Calculated properties

an optimally tuned hybrid (PBE-based, with a spin-orbit correction) run on KLi2As (Pmmn, orthorhombic) finished: computed Eg^dir − Eg (optimally tuned hybrid) = 0.00 eV
an optimally tuned hybrid (PBE-based, with a spin-orbit correction) run on BaBe(PO4)F (Cc, monoclinic) finished: computed Eg^dir − Eg (optimally tuned hybrid) = 0.25 eV
an optimally tuned hybrid (PBE-based, with a spin-orbit correction) run on PbZrO4 (I41/a, tetragonal) finished: computed Eg^dir − Eg (optimally tuned hybrid) = 0.00 eV
an optimally tuned hybrid (PBE-based, with a spin-orbit correction) run on BaHgS2 (Pmc21, orthorhombic) finished: computed Eg^dir − Eg (optimally tuned hybrid) = 0.08 eV